Simulation summary

- 2H-gold: DFT (LDA) (remark: doubtful) DOS within ~0.2 eV of E$_F$ 0.255 states/eV per atom
- L21 MnCo$_2$Si: r2SCAN+rVV10 DOS within ~0.2 eV of E$_F$ 0.276 states/eV per atom, avg. Fermi velocity v$_F$ 5.675 10⁵ m/s, near-E$_F$ spin polarization 99.50 %, largest local magnetic moment (spin contribution) 3.053 μ_B; vs experiment: ordered moment 3.57 μB (Heusler, for Mn)
- titanium monosilicide (TiSi) [No. 65], (100) face, 9.1 Å film: WC DOS within ~0.2 eV of E$_F$ 0.793 states/eV per atom
- Pt3Cd [Pm-3m], (111) surface, 6.9 Å film: DFT (PBEsol) DOS within ~0.2 eV of E$_F$ 0.995 states/eV per atom